Computed values

Mn3V3Si2 in #224
functional: MACE-MPA-0 (machine-learned potential)
remark: doubtful: the cell and its end members may not have kept one structure
Mn3Si–V3Si mixing energy (Fm-3m endmembers as reference): 25.41 meV atom⁻¹